First-principles data

Compound & Space group & System & Theory & Remark & Result \\
\hline
Mg2EuH6 & #123 & Cd_Mg, 1 in 8 & r²SCAN & - & calculated gap between filled and empty levels 0.025 eV \\
AlIn2AsSb2 & #156 & Si_Al (next to 4 Sb), 25% Si & TM & - & calculated gap between filled and empty levels 0.000 eV \\
AlGa3As4 & #115 & Si_Ga (site 1 of 2), 8.33% Si & HSE06 & doubtful: the k-mesh, or the interpolation on it, may be too coarse & calculated gap between filled and empty levels 0.000 eV \\
RbC2N2I3 & #59 & neutral V_N, 32-atom cell & PBE0 & - & calculated gap between filled and empty levels 2.396 eV; net spin moment of the cell 1 μB \\
VSc2MgO6 & #1 & neutral Ar_i, 30-atom cell & PBEsol & - & calculated gap between filled and empty levels 0.000 eV \\
Hg7CdS3Te5 & #1 & P_Te (site 1 of 5), 1 in 10 & r²SCAN & - & calculated gap between filled and empty levels 0.000 eV \\
Cd2RbCsSb2 & #164 & Sn_Sb, 1 in 8 & PBEsol & doubtful: the moment doesn't fit the electron count, so bands are partly filled on this k-mesh & calculated gap between filled and empty levels 0.000 eV \\
GeSb2Se2Te2 & Cm & As substituting for Te (next to 3 Sb), 1 in 12 & r2SCAN+rVV10 & - & calculated gap between filled and empty levels 0.000 eV \\